Calculated properties

When an O atom (neighbours Ga at 1.88 Å (which has 4 O), Zn at 1.94 Å (4 O), Zn at 2.05 Å (4 O), Zn at 2.27 Å (4 O); 2.79 Å from the defect) at an O vacancy (charge +2; the missing O was bonded to 4 Zn; nearest metals Zn at 2.1 Å, Zn at 2.6 Å, Zn at 2.7 Å, Zn at 2.8 Å and Zn at 3.4 Å) in amorphous gallium-zinc oxide (1:5 Ga:Zn) (convolved with a 1 eV broadening function, energies calibrated on the observed peak of ZnO) is calculated with LAK with a full core hole on r2SCAN geometries (remark: such values missed their lab check; a learned potential made the glass), the O K-edge XAS peak position (5th of 5 peaks) is 545.8 eV.

When an O atom (neighbours Ga at 1.87 Å (which has 4 O), Ga at 1.91 Å (6 O), In at 2.02 Å (4 O)) in amorphous 1:4:1 indium-gallium-zinc oxide (undefected host, quenched structure no. 6, broadening width 1 eV, energies corrected to reproduce the experimental peak in ZnO) is calculated with r2SCAN with a full core hole (remark: such values missed their lab check; a learned potential made the glass), the O K-edge XAS peak position (5th of 5 peaks) is 543.7 eV.

We ran r2SCAN with half a core hole on an O atom (neighbours Zn at 1.88 Å (which has 4 O), Zn at 1.98 Å (4 O), Zn at 2.01 Å (4 O), In at 2.27 Å (5 O)) in amorphous 1:1:2 indium-gallium-zinc oxide (undefected host, quenched structure no. 7, broadening width 1 eV, energies corrected to reproduce the experimental peak in ZnO) (remark: such values missed their lab check; a learned potential made the glass) and found that its O K-edge XAS peak position (5th of 5 peaks) is 546.5 eV.

When an O atom (neighbours Zn at 1.94 Å (which has 4 O), Zn at 1.97 Å (5 O), In at 2.04 Å (6 O)) in amorphous In-Ga-Zn oxide (In:Ga:Zn = 2:2:1) (defect-free, quenched sample 8, 1 eV broadening, energy scale calibrated to ZnO's measured peak) is calculated with LAK with a full core hole on r2SCAN geometries (remark: such values missed their lab check; a learned potential made the glass), the O K-edge XAS peak position (5th of 5 peaks) is 543.3 eV.